Computed values

Crystal; Case; Functional; Remark; Result
polar orthorhombic (Pca21) Hf0.5Zr0.5O2 with N on 6.25% of the anion sites and compensating vacancies on 3.12% of the O sites; stress-free, one quasi-random Hf16Zr16O58N4 cell, single domain, axis 1 the long one and 3 along the polarization as counted from fluorite; r2SCAN; not checked against measurements; "piezoelectric coefficient e31 -0.66 C/m²; piezoelectric coefficient e32 -1.08 C/m²; piezoelectric coefficient e15 -0.08 C/m²; piezoelectric coefficient e24 0.93 C/m²"
polar orthorhombic (Pca21) ZrO2 with La on 12.5% of the cation sites and compensating vacancies on 3.12% of the O sites; cell and ions relaxed to zero stress, single Zr28La4O62 SQS cell, single-domain state, 1 along the long axis, 3 along P measured from the fluorite phase; PBEsol; "not checked against measurements; the polar phase is strongly distorted"; "piezoelectric coefficient e31 -0.02 C/m²; piezoelectric coefficient e32 -0.61 C/m²; piezoelectric coefficient e15 0.16 C/m²; piezoelectric coefficient e24 0.81 C/m²"
polar orthorhombic (Pca21) Hf0.5Zr0.5O2 with Y on 12.5% of the cation sites and compensating vacancies on 3.12% of the O sites; cell and ions relaxed to zero stress, single Hf14Zr14Y4O62 SQS cell, single-domain state, 1 along the long axis, 3 along P measured from the fluorite phase; r2SCAN; not checked against measurements; "piezoelectric coefficient e31 -0.20 C/m²; piezoelectric coefficient e32 -1.07 C/m²; piezoelectric coefficient e15 0.16 C/m²; piezoelectric coefficient e24 0.71 C/m²"
wurtzite GaN with Li on 12.5% of the cation sites and Ti on 25% of the cation sites; stress-free, one quasi-random Ga30Ti12Li6N48 cell, single domain; r²SCAN+rVV10; not checked against measurements; "piezoelectric coefficient e31 -0.39 C/m²; piezoelectric coefficient e15 -0.15 C/m²; e31,f -1.01 C/m²"
w-Al0.67Sc0.33N with 12.5% Hf and 4.17% compensating vacancies on the cation sublattice; unstressed single-domain crystal, disorder represented by a single Al24Sc16Hf6N48 quasirandom cell; LDA; not checked against measurements; "piezoelectric coefficient e31 -0.91 C/m²; piezoelectric coefficient e15 -0.10 C/m²; e31,f -5.33 C/m²"
polar orthorhombic (Pca21) ZrO2 with La on 6.25% of the cation sites, Gd on 6.25% of the cation sites and compensating vacancies on 3.12% of the O sites; stress-free, one quasi-random Zr28La2Gd2O62 cell, single domain, axis 1 the long one and 3 along the polarization as counted from fluorite; r²SCAN+rVV10; "not checked against measurements; the polar phase is strongly distorted"; "piezoelectric coefficient e31 1.47 C/m²; piezoelectric coefficient e32 -0.76 C/m²; piezoelectric coefficient e15 0.26 C/m²; piezoelectric coefficient e24 1.06 C/m²"
polar orthorhombic (Pca21) Hf0.5Zr0.5O2 with Er on 18.8% of the cation sites and compensating vacancies on 4.69% of the O sites; cell and ions relaxed to zero stress, single Hf13Zr13Er6O61 SQS cell, single-domain state, 1 along the long axis, 3 along P measured from the fluorite phase; HSE06; "not checked against measurements; the polar phase is strongly distorted; a more distorted form of the stress-free polar phase is lower"; "piezoelectric coefficient e31 -0.28 C/m²; piezoelectric coefficient e32 -0.72 C/m²; piezoelectric coefficient e15 0.07 C/m²; piezoelectric coefficient e24 0.65 C/m²"
polar orthorhombic (Pca21) Hf0.5Zr0.5O2 with V on 6.25% of the cation sites and N on 3.12% of the anion sites; cell and ions relaxed to zero stress, single Hf15Zr15V2O62N2 SQS cell, single-domain state, 1 along the long axis, 3 along P measured from the fluorite phase; r²SCAN+rVV10; not checked against measurements; "piezoelectric coefficient e31 -2.55 C/m²; piezoelectric coefficient e32 -2.01 C/m²; piezoelectric coefficient e15 -0.45 C/m²; piezoelectric coefficient e24 0.64 C/m²"
Y,Ge-codoped polar orthorhombic (Pca2_1) Hf0.5Zr0.5O2 with Y on 12.5% and Ge on 6.25% of the cation sites and compensating vacancies on 3.12% of the O sites; cell and ions relaxed to zero stress, single Hf13Zr13Y4Ge2O62 SQS cell, single-domain state, 1 along the long axis, 3 along P measured from the fluorite phase; HSE06; not checked against measurements; "piezoelectric coefficient e31 -1.13 C/m²; piezoelectric coefficient e32 -0.94 C/m²; piezoelectric coefficient e15 0.00 C/m²; piezoelectric coefficient e24 0.64 C/m²"
polar orthorhombic (Pca21) Hf0.5Zr0.5O2 with Sc on 6.25% of the cation sites and compensating vacancies on 1.56% of the O sites; (001) film, -2% biaxial strain, Hf15Zr15Sc2O63 SQS cell, single domain, axis 1 = long axis, axis 3 ∥ P (fluorite reference); r²SCAN+rVV10; not checked against measurements; "piezoelectric coefficient e31 -0.57 C/m²; piezoelectric coefficient e32 -1.60 C/m²; piezoelectric coefficient e15 0.00 C/m²; piezoelectric coefficient e24 0.81 C/m²"
polar orthorhombic (Pca21) Hf0.5Zr0.5O2 with Sc on 12.5% of the cation sites and compensating vacancies on 3.12% of the O sites; cell and ions relaxed to zero stress, single Hf14Zr14Sc4O62 SQS cell, single-domain state, 1 along the long axis, 3 along P measured from the fluorite phase; LDA; "not checked against measurements; the polar phase is strongly distorted"; "piezoelectric coefficient e31 0.89 C/m²; piezoelectric coefficient e32 -0.95 C/m²; piezoelectric coefficient e15 0.36 C/m²; piezoelectric coefficient e24 1.04 C/m²"
wz-AlN with Sc on 50% of all cation sites, ordered into alternate cation layers along c; unstrained single-domain Al24Sc24N48 supercell; r²SCAN+rVV10; -; "piezoelectric coefficient e31 -0.58 C/m²; piezoelectric coefficient e15 -0.31 C/m²; e31,f -1.87 C/m²"